First-principles data

At the r²SCAN level, Ta substituting for Hg in zinc-blende HgSe [F-43m] (1 in 16) (remark: doubtful: the moment doesn't fit the electron count, so bands are partly filled on this k-mesh) shows a net spin moment of the cell of 1.25 μB and a largest spin moment on one atom of 0.537 μB.
According to MS-B86bl, Br substituting for O (Br_O) (1-fold site) in alpha-V2O5 [Pmmn] (site fraction 1/20) has a net spin moment of the cell of 1 μB and a largest spin moment on one atom of 0.374 μB.
According to WC, a neutral Ba-site vacancy (VBa) (6-fold site) in Ba2 S4 Si1 [Ama2] (28-atom simulation cell) has a net spin moment of the cell of 2 μB and a largest spin moment on one atom of 0.449 μB.
At the WC level, Pb substituting for Al in AgAlGeO4 [I-4] (1 in 5) shows a net spin moment of the cell of 0.926 μB and a largest spin moment on one atom of 0.172 μB.
According to r2SCAN+rVV10, Pb substituting for Cu (PbCu) in Cu1 K1 Te1 [P6_3/mmc] (site fraction 1/8) (remark: doubtful: the moment doesn't fit the electron count, so bands are partly filled on this k-mesh) has a net spin moment of the cell of 0.667 μB and a largest spin moment on one atom of 0.197 μB.
According to HISS, Mn substituting for Ti (site 1 of 2) in ZrTi2N3 [P-3m1] (8.33% Mn) has a net spin moment of the cell of 3.719 μB and a largest spin moment on one atom of 4.027 μB.
According to LDA, Bi substituting for Te (BiTe) (next to 1 Cd, 1 Hg and 2 Mg) in Cd1 Hg1 Mg2 Te4 [Amm2] (site fraction 1/16) (remark: doubtful) has a net spin moment of the cell of 0.000 μB and a largest spin moment on one atom of 0.000 μB.
According to BEEF-vdW, Bi substituting for Te (BiTe) (next to 1 Cd and 3 Zn) in Cd3 S3 Te4 Zn4 [R3m] (site fraction 1/12) (remark: doubtful) has a net spin moment of the cell of 0.214 μB and a largest spin moment on one atom of 0.048 μB.
According to r2SCAN+D4, a neutral Cu-site vacancy (VCu) in Cu1 K1 S3 Th1 [Cmcm] (36-atom simulation cell) has a net spin moment of the cell of 1 μB and a largest spin moment on one atom of 0.155 μB.
At the r²SCAN level, a neutral Sn-site vacancy (VSn) (site 1 of 3) in Ge1 O8 Sn3 [Pmmm] (24-atom simulation cell) shows a net spin moment of the cell of 4 μB and a largest spin moment on one atom of 0.573 μB.
At the r²SCAN level, a neutral Zn vacancy (site 6 of 7) in CdZn7O8 [P3m1] (64-atom cell) (remark: doubtful: the moment doesn't fit the electron count, so bands are partly filled on this k-mesh) shows a net spin moment of the cell of 1.708 μB and a largest spin moment on one atom of 0.357 μB.
At the GAM level, Co substituting for Al (CoAl) (site 1 of 3) in Al2 Cu3 Ga1 Se6 [C2] (site fraction 1/8) (remark: doubtful: the moment doesn't fit the electron count, so bands are partly filled on this k-mesh) shows a net spin moment of the cell of 2.764 μB and a largest spin moment on one atom of 2.131 μB.